Computed values

## ordered In<sub>0.8</sub>Al<sub>0.2</sub>P<sub>0.6</sub>Sb<sub>0.1</sub>As<sub>0.3</sub> in Pm
DFT (LDA) results
mixing energy relative to In<sub>4</sub>AlP<sub>3</sub>As<sub>2</sub> and In<sub>4</sub>AlP<sub>3</sub>Sb<sub>2</sub> in the R3m structure: -0.251 meV/atom

## ordered In<sub>0.8</sub>Al<sub>0.2</sub>P<sub>0.6</sub>Sb<sub>0.3</sub>As<sub>0.1</sub> in Pm
DFT (LDA) results
mixing energy relative to In<sub>4</sub>AlP<sub>3</sub>As<sub>2</sub> and In<sub>4</sub>AlP<sub>3</sub>Sb<sub>2</sub> in the R3m structure: -0.740 meV/atom